DFT results

IrCl6F2 [P21/c] / r²SCAN+rVV10 shifted to the HSE06 gap / α_dir(589 nm): 16 per μm
monoclinic aluminium niobate, Ti substitutional on Nb (Ti(Nb)), at the allowed chemical potentials that minimize its formation energy / r²SCAN with HSE06 band edges / midgap formation energy: 0.69 eV
Ir₃ScB₂ [P6/mmm, hexagonal] / DFT-r2SCAN / V_zz(Ir): 5.88 ×10²¹ V/m² / EFG asymmetry parameter η at the Ir site: 0.96
magnesium orthosilicate [Cmc2₁, orthorhombic], F substitutional on O (F(O)), 4a site at x = 0, y = 0.45, z = 0.98, growth conditions giving the lowest defect formation energy / r²SCAN with HSE06 band edges / midgap formation energy: 0.40 eV
GaIrCoTi [F4̄3m, cubic] / r²SCAN + spin-orbit coupling / orbital magnetic moment of cobalt with spins along the b axis: 0.030 μ_B / orbital magnetic moment of iridium with spins along the b axis: 0.021 μ_B / m_orb(Co) for M ∥ [1 0 1̄]: 0.031 μ_B / m_orb(Ir) for M ∥ [1 0 1̄]: 0.008 μ_B
Mg7Ir2Au2 [P-1], 197Au Mössbauer spectrum / DFT-r2SCAN / Au quadrupole splitting: -2.48 mm/s / V_zz(Au): -22.7 ×10²¹ V/m² / EFG asymmetry parameter η at the Au site: 0.40
AuAg₂MgY₄ [R3̄m, rhombohedral] / DFT-r2SCAN / V_zz(Au): 9.51 ×10²¹ V/m² / EFG asymmetry parameter η at the Au site: 0.00 / Au NQCC (absolute value): 126 MHz / highest pure quadrupole resonance frequency of gold: 62.9 MHz
AuCo₄Ti₅ [P4/mmm, tetragonal] / r²SCAN + spin-orbit coupling / Au orbital magnetic moment (spin quantization axis along a): -0.013 μ_B